Computed values

tetragonal CoNiCu(110) in I4mm, d_slab = 7.1 Å by DFT-PBEsol → net magnetic moment μ 0.8 μB/atom
AuAgIn in F-43m by DFT-PBEsol (remark: doubtful) → DOS near E_F (about ±0.4 eV) 0.364 states/eV per atom
orthorhombic VTaO4 in Cmmm by PET-OMat-S (machine-learned potential) → mean atomic volume 12 Å^3/atom
trigonal W2SSeTe2 in P3m1 by r2SCAN+rVV10 → lattice parameter a 3.380 Å, c-axis length 13.57 Å
triclinic ordered GaSe0.25S0.75 in P1, zinc dopant on a gallium site (site 2 of 4), on 1 of 16 sublattice sites by PBE+D3(BJ) → lattice parameter a 3.678 Å, unit-cell parameter b 6.369 Å, c-axis length 7.925 Å, mean dopant–neighbour distance over the 4 closest atoms 2.409 Å, change in average atomic volume -0.985 %
TaNbCN in P3m1, neutral O interstitial, 36-atom cell by DFT-PBEsol → DOS near E_F (about ±0.4 eV) 0.452 states/eV per atom
Mg4ZnO5 in R-3m, F substituting for O (site 3 of 3), 20% F by DFT-PBEsol (remark: doubtful) → c-axis length 42.38 Å, change in average atomic volume 14.96 %
rhombohedral Hf2CO in R-3m, neutral oxygen vacancy defect, supercell size: 28 atoms, reference: pure elements by MACE-MPA-0 (machine-learned potential) → formation enthalpy 5.0 eV